{"formula": "Ti₅B₄C₃", "sg": "P3̄m1, #164", "xc": "r²SCAN", "ρ_calc [g cm⁻³]": 4.71, "decomposition energy (negative if stable) [meV atom⁻¹]": 10, "cohesion energy [eV per atom]": 6.96, "total density of states (TDOS) at EF [per eV per atom]": 0.11}
{"formula": "Cd(ClO4)2", "sg": "P-3", "xc": "optB86b-vdW", "ρ_calc [g cm⁻³]": 3.29}